compound & system & method & remark & initial-state In 1s binding-energy shift (relative to its element's mean in the defect-free film) [eV] & initial-state In 1s binding-energy shift (relative to the same atom without the defect) [eV] \\
\hline
amorphous In2O3 & In atom (bonded to 5 O; 3.99 Å from the defect) (the higher in shift of 2 such) at an O vacancy (charge 0; the missing O was bonded to 4 In; nearest metals In at 2.0 Å, In at 2.0 Å, In at 2.4 Å, In at 2.7 Å and In at 4.0 Å) & r2SCAN & not checked against measurements; a learned potential made the glass; it may ionize in a larger cell; with the core hole its sign may differ & 0.28 & 0.04 \\
amorphous multicomponent oxide with In, Ga and Zn cations in a mole ratio of 2:1:2 & In atom (bonded to 6 O; 2.65 Å from the defect) at an O vacancy holding one H (charge +1; as H on metal; the missing O was bonded to 1 In and 2 Ga; nearest metals Ga at 2.1 Å, Ga at 2.4 Å, In at 2.7 Å, Zn at 3.2 Å and Zn at 3.2 Å) & r2SCAN & not checked against measurements; a learned potential made the glass; without the cell's charged background, about 0.2 eV higher per unit of positive charge; with the core hole its sign may differ & 0.04 & 0.38 \\
amorphous InGaZnO4 & In atom (bonded to 6 O; 3.67 Å from the defect) at interstitial H (charge -1; as H on metal; nearest metals In at 1.9 Å, Zn at 2.1 Å, Ga at 2.1 Å, Zn at 2.3 Å and In at 3.1 Å) & r2SCAN & not checked against measurements; a learned potential made the glass; usually not the lowest form at this charge; without the cell's charged background, about 0.2 eV higher per unit of positive charge; with the core hole its sign may differ & -0.22 & -0.09 \\
amorphous multicomponent oxide with In, Ga and Zn cations in a mole ratio of 4:2:3 & In atom (bonded to 5 O; 2.38 Å from the defect) at an O vacancy (charge +2; the missing O was bonded to 3 In; nearest metals In at 2.3 Å, In at 2.4 Å, In at 2.7 Å, Ga at 3.0 Å and Zn at 3.1 Å) & r2SCAN & not checked against measurements; a learned potential made the glass; includes a lasting rearrangement of the glass; without the cell's charged background, about 0.2 eV higher per unit of positive charge; with the core hole its sign may differ & 0.54 & 0.53 \\